formula & space group & system & theory & remark & result & experimental value \\
\hline
MgIn$_2$Se$_2$S$_2$ & Imma & - & DD-r2SCANH with spin-orbit coupling & - & calculated band gap 1.4 eV & - \\
Mn5FeN2 & Cmmm & - & r2SCAN meta-GGA & - & largest atomic moment 3.97 μB; lead of parallel spins over the best other order -124.8 meV per magnetic atom & - \\
Ca2Pt(OH)2S2 & C2/m & - & r2SCAN meta-GGA & - & shear modulus 16 GPa; Young's modulus 43 GPa & - \\
Li3Cu2Al5Se4S6 & C222 & As on Se's site & the study of a defect (r2SCAN, along one configuration coordinate) & - & room-temperature width of the acceptor's emission band 0.39 eV; defect's Huang-Rhys factor 11.2 & - \\
(21-30)-oriented NiAs-type PtBi surface & P6$_3$/mmc & - & r2SCAN meta-GGA & - & work function 4.3 eV & - \\
MgScInSe$_4$ & Imma & - & r2SCAN+rVV10 & - & density 4.70 g/cm³; energy above competing phases 23 meV/atom; cohesive energy 4.14 eV/atom & - \\
SrCdAs2 & Pnma & elements: metals & r2SCAN+rVV10 & - & energy of the cheapest swap of two unlike atoms 1.97 eV & - \\
Ba$_2$In$_2$Ta$_2$O$_9$ & P-3m1 & neutral vacant In site (Va$_{\mathrm{In}}$) & r2SCAN meta-GGA & - & change of the net moment by a vacancy 0.00 μB & - \\
AlTi$_6$O$_3$ & P-3m1 & - & r2SCAN meta-GGA & - & volume 12 Å³/atom & - \\
(1 0 0)-oriented VNi$_2$Be surface & P4/mmm & NM calculation & r2SCAN meta-GGA & - & surface energy 3.1 J/m2 & - \\
(11-20)-oriented Cu$_3$O$_2$ surface & R-3m & - & RPBE & relaxed again to a c axis 8% longer than its try's & adsorption energy of O by RPBE 3.06 eV & - \\
Bi$_{23}$MoAs$_8$Se$_{24}$ & Cm & - & r2SCAN+rVV10 & - & density 7.44 g/cm³; energy above competing phases 83 meV/atom; cohesive energy 3.01 eV/atom & - \\
β-Fe$_2$Mo$_3$O$_{12}$ & - & element: Li & r2SCAN+U & - & capacity on filling it with Li 89 mAh/g & - \\
(0 1 0)-oriented Cu$_2$HgZn$_5$Al$_2$Te$_{10}$ surface & C2 & - & r2SCAN+rVV10 & - & surface energy 0.5 J/m2 & - \\
Nb3VO6(SO4)4 & P1 & (001) surface & r2SCAN+rVV10 & - & semilocal ionisation energy 9.60 eV; semilocal electron affinity 7.82 eV & - \\
Ba23HgSb8(BO3)8 & P3m1 & (0001) surface & r2SCAN meta-GGA & - & surface energy 0.6 J/m2 & - \\
(1 1 0)-oriented Ce$_2$Rh$_2$O$_7$ surface & Fd-3m & - & r2SCAN meta-GGA & - & surface energy 1.6 J/m2 & - \\
Tl4TiSiO10 & P21/m & - & HSEsol & - & volume 12 Å³/atom & - \\
V2CuGa4 & P4/mbm & (001) surface & r2SCAN meta-GGA & - & surface energy 1.7 J/m2 & - \\
stannite Ag$_2$ZnSiS$_4$ & - & - & r2SCAN+rVV10 & - & energy of formation -0.6 eV/atom & - \\
NaAcN$_2$H$_2$ & Cm & - & r2SCAN meta-GGA & - & net moment 0.0 μB/atom & - \\
Hg3(BO3)2 & R-3c & - & r2SCAN meta-GGA & - & energy of formation -1.4 eV/atom & - \\
ZnI$_2$ & P1 & - & r2SCAN+rVV10 & - & energy of formation -0.6 eV/atom & ZnI2 (I41/acd): formation enthalpy -49.72 kcal/mol (298 K) \\
SrCaFe$_2$O$_5$ & P2$_1$2$_1$2$_1$ & - & r2SCAN meta-GGA & - & net moment 0.0 μB/atom & - \\